{"compound": "CuNCO", "space_group": "P21/m", "system": "+1.5% biaxial strain in the (001) plane", "method": "G0W0+BSE", "binding energy of the lowest direct exciton [eV]": 1.361, "energy of the lowest bright exciton [eV]": 4.407, "refractive index at 589 nm with excitons": 1.908}
{"compound": "rhombohedral Rb2SnSe2O8", "space_group": "No. 166", "method": "r2SCAN meta-GGA", "elastic Debye temperature [K]": 283.2}
{"compound": "tetragonal CoPt2Pd2", "space_group": "No. 139", "method": "DFT (PBEsol)", "lowest optical phonon at the zone centre (negative if imaginary) [cm⁻¹]": 77.71}
{"compound": "tetragonal Sr3NiN2O", "space_group": "No. 123", "system": "+1.5% biaxial strain parallel to (001), zero out-of-plane strain", "method": "DFT (PBEsol)", "remark": "doubtful: the gap is so narrow that the bands may be inverted", "hole mass (harmonic mean over directions) [m_e]": 0.846}
{"compound": "orthorhombic Nb5Pb", "space_group": "No. 65", "system": "+2.4% shear, axes [001] and [100]", "method": "OFR2", "density of states within about 0.2 eV of the Fermi level [states/eV per atom]": 0.845}
{"compound": "hexagonal tungsten mononitride", "space_group": "No. 187", "method": "DFT (PBEsol)", "density [g/cm³]": 16.27, "mean distance to the nearest neighbour [Å]": 2.185, "lattice constant a [Å]": 2.843, "lattice constant c [Å]": 2.886, "shortest distance from W to another atom [Å]": 2.185, "experiment": "density 15940 kg/m³ (hexagonal), a = 2.893, c = 2.826 Å (delta, hexagonal)"}
{"compound": "rock salt cadmium oxide", "method": "DFT (PBEsol)", "density of states within about 0.2 eV of the Fermi level [states/eV per atom]": 0.236, "mean Fermi velocity [10⁵ m/s]": 2.312}
{"compound": "monoclinic ordered MgFe5As1.5P0.5", "space_group": "No. 5", "method": "MACE-MPA-0 (machine-learned potential)", "remark": "doubtful: it relaxed to a cell whose proportions differ from the given one's by over 8%", "volume [Å³ per atom]": 13.3}
{"compound": "cubic Er3GaO", "space_group": "No. 221", "method": "MACE-MPA-0 (machine-learned potential)", "remark": "without LO-TO splitting", "highest zone-center phonon [cm⁻¹]": 345}
{"compound": "tetragonal Ti5MoRh4", "space_group": "No. 123", "method": "DFT-LDA", "remark": "doubtful: it includes the strain energy of another functional's geometry", "formation energy [eV per atom]": -0.66}
{"compound": "rhombohedral ordered Cd0.75Zn0.25S0.5Te0.5", "space_group": "No. 160", "system": "(0001) in-plane biaxial strain of -1%", "method": "r2SCAN meta-GGA", "volume [Å³ per atom]": 28.1}
{"compound": "YHf4Fe5", "space_group": "P4/mmm", "method": "PET-OMat-S (machine-learned potential)", "formation energy [eV per atom]": -0.23}
{"compound": "tetragonal LaYAl2O6", "space_group": "No. 123", "method": "r2SCAN meta-GGA", "volume [Å³ per atom]": 10.4}
{"compound": "tetragonal Cd2ZnGe2O7", "space_group": "No. 113", "method": "DFT (PBEsol)", "volume [Å³ per atom]": 13.6}
{"compound": "Mg2Cd3Se4Te", "space_group": "Imm2", "method": "r2SCAN meta-GGA", "electron effective mass [electron masses]": 0.15}
{"compound": "Sc5P4S", "space_group": "I4/mmm", "method": "DFT (PBEsol)", "volume [Å³ per atom]": 17.9}
{"compound": "tetragonal ZrMnPd6", "space_group": "No. 123", "method": "DFT-LDA", "density of states within about 0.2 eV of the Fermi level [states/eV per atom]": 0.643, "spin polarisation near the Fermi level [%]": 22.34, "shear modulus (Hill average) [GPa]": 82.45, "Young's modulus (Hill average) [GPa]": 218.3, "elastic constant C11 [GPa]": 273.2, "elastic constant C12 [GPa]": 170.4}
{"compound": "rhombohedral Mg2ZrPbO6", "space_group": "No. 146", "method": "MACE-MPA-0 (machine-learned potential)", "remark": "without LO-TO splitting", "highest zone-center phonon [cm⁻¹]": 661}
{"compound": "orthorhombic Fe5Pt6Ni", "space_group": "No. 65", "method": "DFT (PBEsol)", "formation energy [eV per atom]": -0.21}
{"compound": "monoclinic HfZr2S3Se3", "space_group": "No. 8", "system": "(001) in-plane biaxial strain of +1.6%", "method": "HSE03", "calculated smallest direct gap [eV]": 1.457}
{"compound": "coesite (silica)", "method": "HSE06 hybrid DFT", "calculated band gap [eV]": 7.69, "experiment": "SiO2 (phase not stated): band gap 9.0 eV (300 K)"}
{"compound": "trigonal Zr2TiCN2", "space_group": "No. 156", "system": "+1.2% shear, axes [0001] and [1-100]", "method": "BLYP", "density of states within about 0.2 eV of the Fermi level [states/eV per atom]": 0.338}
{"compound": "orthorhombic cadmium tin arsenide (CdSnAs2)", "space_group": "No. 40", "method": "SevenNet-l3i5 (machine-learned potential)", "energy relative to the I-42d order [meV/atom]": 24.84}
{"compound": "tetragonal MgAg2Sn", "space_group": "No. 123", "method": "DFT-LDA", "density of states within about 0.2 eV of the Fermi level [states/eV per atom]": 0.305, "shear modulus (Hill average) [GPa]": 25.63, "Young's modulus (Hill average) [GPa]": 70.24, "elastic constant C11 [GPa]": 127.8, "elastic constant C12 [GPa]": 55.61, "elastic constant C13 [GPa]": 81.85}
{"compound": "rhombohedral HgAlSbS", "space_group": "No. 160", "method": "r2SCAN meta-GGA", "formation energy [eV per atom]": -0.36}
{"compound": "monoclinic TiCo2Al5", "space_group": "No. 10", "method": "rMS-RPBEl", "formation energy [eV per atom]": -0.19}
{"compound": "perovskite thallium manganese fluoride", "system": "+2% uniaxial deformation along [001], cell otherwise fixed", "method": "MACE-MPA-0 (machine-learned potential)", "energy relative to the unstrained cell [meV/atom]": 1.807, "uniaxial stress, positive in tension [GPa]": 1.742}
{"compound": "orthorhombic Hf2TiO5", "space_group": "No. 36", "method": "DFT (PBEsol)", "calculated band gap [eV]": 0.00}
{"compound": "hexagonal LuHI2", "space_group": "No. 194", "method": "DFT-LDA", "hole mass (harmonic mean over directions) [m_e]": 1.272}
{"compound": "tetragonal sodium monouranate (Na2UO4)", "space_group": "No. 139", "method": "r2SCAN meta-GGA", "lowest optical phonon at the zone centre (negative if imaginary) [cm⁻¹]": -47.21, "mean electronic relative permittivity": 3.568, "long-wavelength refractive index (mean over directions)": 1.889, "birefringence (extraordinary less ordinary index)": -0.263}
{"compound": "orthorhombic Mn6B2Si", "space_group": "No. 71", "method": "DFT (PBEsol)", "density of states within about 0.4 eV of the Fermi level [states/eV per atom]": 1.112}
{"compound": "triclinic ordered RuPSe0.5S0.5", "space_group": "No. 2", "system": "P-1 chemical order, 64% hetero-pairs", "method": "DFT (PBEsol)", "energy relative to the P-1 order with 36% unlike pairs [meV/atom]": 2.724}